Formula & Symmetry & Case & Functional & Result \\
\hline
La$_{6}$MgGa & I4/mmm & - & DFT (r2SCAN) & N(E$_{F}$) 0.82 per eV per atom \\
Sr$_{2}$Ag$_{6}$InGa & C2/m & - & DFT (r2SCAN) & interband ε$_{2}$ at 0.5 eV 111; interband ε$_{2}$ at 0.75 eV 71; interband ε$_{2}$ at 1 eV 39; interband ε$_{2}$ at 1.25 eV 26; interband ε$_{2}$ at 1.5 eV 17; interband ε$_{2}$ at 2 eV 12 \\
BaPd$_{2}$Sb$_{2}$ & P2$_{1}$/m & - & r2SCAN+rVV10 & Ba-5d N(E$_{F}$) per eV per Ba atom 0.43; Pd-4d N(E$_{F}$) per eV per Pd atom 0.32; Sb-5s N(E$_{F}$) per eV per Sb atom 0.046; Sb-5p N(E$_{F}$) per eV per Sb atom 0.53 \\
Sc$_{4}$Ru$_{3}$Ir & I4/mmm & 193Ir Mössbauer spectroscopy & DFT (r2SCAN) & Ir isomer shift δ (vs. Ir metal) 1.36 mm/s \\
K$_{2}$PbSnBr$_{6}$ & R3 & - & r2SCAN+SOC & spin-splitting energy ΔE (VB) 18 meV; k-linear spin-splitting coefficient of the valence band 0.48 eV Å; conduction-band spin-orbit splitting Δ$_{SO}$ 1.04 eV; SOC-induced conduction-band spin splitting 160 meV; conduction-band spin-splitting constant α 1.3 eV Å \\
Ti$_{3}$Fe$_{2}$Ru & P4/mmm & - & DFT (r2SCAN) & formation enthalpy -0.4 eV atom⁻¹ \\
LiRaBiSe$_{3}$ & P2$_{1}$/m & - & r2SCAN+rVV10 & calculated energy gap 1.7 eV \\
CaMgB$_{14}$ & Imma & - & DFT (r2SCAN) & calculated direct band gap 1.66 eV \\